formula  symmetry  system  functional  remark  result  experimental value
cubic Ba3MgS4  Pm-3m, no. 221  -  r2SCAN  -  hole mass (harmonic mean over directions) 0.553 m_e  -
zinc-blende ZnS  -  (001)-plane biaxial strain: -3%  optB88-vdW  -  hole mass (harmonic mean over directions) 0.364 m_e; energy relative to the unstrained cell 10.78 meV/atom; mean in-plane stress, positive in tension -2.845 GPa  unstrained ZnS (zincblende, F-43m): hole mass = 0.59 m_e (300 K)
wurtzite ZnO  -  (0001)-plane biaxial strain: +3.6%  PBE  -  hole mass (harmonic mean over directions) 0.417 m_e  unstrained ZnO (P63mc): hole mass = 0.59 m_e (overall value)
low quartz (SiO2)  -  (0001)-plane biaxial strain: +2%  mBJ  doubtful  hole mass (harmonic mean over directions) 4.133 m_e  -